Simulation summary

amorphous SiO₂ surface model (OH coverage = 4.1 nm⁻²), band of the scissor of CH2 bonded to C and N (mixed with the antisymmetric deformation of CH3 bonded to C; one mode per cell) at the reacting site after the step O-H* + SiMe3(NEt2) → O-SiMe2(NEt2)* + CH4, supercell cross-section 1.5 nm²; DFT-PBEsol (remark: not checked against measurements; one small patch, and a learned potential made the glass; the product may have lower forms); IR intensity per cell from the dynamic dipole normal to the surface: 0.0 km/mol